DFT results

According to DFT (r2SCAN), diffusion of the Rh self-interstitial along the Σ3 (112)[1-10] symmetric tilt grain boundary in CsCl-type RhAl (remark: not checked against measurements) has a migration barrier in the easiest direction minus the bulk's, plus the segregation energy of -2.26 eV.